DFT results

At the HSE06 ΔSCF on r2SCAN geometries level, a Ga atom (with a share of the trapped electrons; neighbours O at 1.83, 1.86 and 1.89 Å; nearest metal In at 2.63 Å; 3.99 Å from the defect) at interstitial H (charge -1; as a hydroxyl; nearest metals Ga at 2.2 Å, Ga at 2.3 Å, Ga at 2.6 Å, Zn at 2.7 Å and Ga at 2.8 Å) in a-InGaZnO₄ cooled at a rate of 270 × 10¹² K/s (remark: not checked against measurements; a learned potential made the glass; metals trap two of the electrons, and in HSE06 such forms are almost never as stable as charge +1; includes a lasting rearrangement of the glass; without the cell's charged background, about 0.2 eV higher per unit of positive charge) shows a Ga 2p XPS binding energy shift vs. the mean over Ga atoms in the defect-free film of -0.45 eV.